r2SCAN+rVV10 predicts that Gd3LuS6 (Pmma) has a K0 of 83 GPa.
r2SCAN+rVV10 gives Cs₅Nb₂S₄Br₉ (Immm) a K0 of 16 GPa.
DFT (r2SCAN) predicts that V₆NiSb (Pm3̄) has a K0 of 188 GPa.
DFT (r2SCAN) predicts that HfTiNbB₆ (P6̄m2) has a K0 of 270 GPa.
DFT-PBE gives B2 GdCu a K0 of 65 GPa.
r2SCAN+rVV10 gives YWO₄Br (P1̄) a K0 of 47 GPa.
DFT (r2SCAN) predicts that GdYbTh₂Si₈ (P6/mmm) has a K0 of 95 GPa.
DFT (r2SCAN) predicts that BaRh₃In₂ (P6mm) (no spin) has a K0 of 99 GPa.
DFT (r2SCAN) predicts that Ni₂Be₃Al (P6/mmm) has a K0 of 159 GPa.
DFT-PBE gives Hf₄TiGa₃ (I4/mcm) a K0 of 118 GPa.
DFT (r2SCAN) gives LaMg₃ (Fm3̄m) a K0 of 39 GPa.
DFT (r2SCAN) predicts that Y₄Ir₇Ga₆ (Im3̄m) (no spin) has a K0 of 157 GPa.
DFT (r2SCAN) gives Li₃ScCl₆ (C2/m) a K0 of 23 GPa.
DFT (r2SCAN) predicts that matlockite (PbClF) (P4/nmm) has a K0 of 54 GPa.
DFT-PBE predicts that Tm2NiAs2 (P63/mmc) has a K0 of 98 GPa.
r2SCAN+rVV10 gives Li4YbAs2 (R-3m) a K0 of 44 GPa.
r2SCAN+U gives LiUO₃ (R3c) a K0 of 92 GPa.
DFT (r2SCAN) predicts that SrTeI (P4/nmm) has a K0 of 32 GPa.
DFT-PBE gives KBaTa2O6 (Fm-3m) a K0 of 184 GPa.
DFT (r2SCAN) predicts that CaIr3B2 (P6/mmm) has a K0 of 245 GPa.
DFT (r2SCAN) predicts that Ca₃AlN₃ (Cmcm) (no spin) has a K0 of 91 GPa.
DFT (r2SCAN) gives LiNbCo₂H₆ (Fm3̄m) a K0 of 153 GPa.
DFT (r2SCAN) gives BaGaSn (P3m1) a K0 of 40 GPa.
DFT-PBE predicts that HfZn2Ga2 (Cmmm) has a K0 of 96 GPa.
DFT (r2SCAN) gives Na₂TlBi (Fm3̄m) a K0 of 25 GPa.
DFT (r2SCAN) predicts that Ca₃Be₃AsP₃ (P6₃mc) has a K0 of 68 GPa.
r2SCAN+rVV10 gives Cs2MgFe(CN)6 (Fm-3m) a K0 of 58 GPa.
r2SCAN+rVV10 gives Tl2Te (P-3m1) a K0 of 23 GPa.
DFT (r2SCAN) gives TiMnSn₄ (P4/nbm) a K0 of 65 GPa.
DFT-PBE predicts that SmNiZn (P6̄2m) has a K0 of 82 GPa.
DFT (r2SCAN) predicts that MgBeSi (P4/nmm) has a K0 of 82 GPa.
DFT (r2SCAN) predicts that Zr₂Fe₃Si₄ (Cmce) has a K0 of 149 GPa.